First-principles data

Compound, Space group, System, Functional, Result
Au2HfZn(211) slab, Fm-3m, -, r²SCAN, surface formation energy 1.50 J/m²
ordered Cd0.5Zn0.5SnSb2, I-4, Cl interstitial defect, "r2SCAN+rVV10, against HSE06's band edges", "depth of the donor charge transition level from the CBM 0.06 eV; acceptor energy level E_A measured from the top of the valence band 0.29 eV; min(E_T − E_V, E_C − E_T) for the deepest defect level 0.06 eV"
Ge2NiZr, P4/nmm, -, r²SCAN, density 7.58 g/cm3; energy relative to competing phases 49 meV atom⁻¹; cohesive energy E_c 5.12 eV/atom; electronic DOS g(E_F) 0.54 per eV per atom
Tb4Rh7As6, Im-3m, -, r²SCAN, bulk modulus 150 GPa